First-principles data

r²SCAN+rVV10 run on bare Co(0001) surface, surface Co atom (bonded to H and 9 Co; level with the adsorbate-free surface's top heavy atom; one of 2 alike) beside reacted H2 (split into 2 × H (on Co)), adsorbed at an areal density of 1.19/nm² (remark: other products may be lower) finished: bond length d(Co-H) = 1.63 angstrom, smallest bond length d(Co–Co) = 2.38 angstrom, longest Co-Co bond distance = 2.52 angstrom